Task: estimate the rev-vdW-DF2 result for a Cd-on-Sn substitution in zeta-Cu10Sn3 in P63/m, hexagonal (substitution level 1/6) (remark: doubtful).
Answer: DOS near E_F (about ±0.4 eV) 0.230 states/eV per atom